{"formula": "amorphous indium zinc oxide with an atomic In:Zn ratio of 1:5", "case": "O atom (bonded to 1 In and 3 Zn; 3.33 Å from the defect) at an O vacancy (charge +2; the missing O was bonded to 4 Zn; nearest metals Zn at 2.1 Å, Zn at 2.4 Å, Zn at 2.5 Å, Zn at 3.1 Å and Zn at 3.2 Å)", "xc": "HSE06 on r2SCAN geometries", "remark": "such values missed their lab check; a learned potential made the glass; includes a lasting rearrangement of the glass", "¹⁷O C_Q [MHz]": 1.46}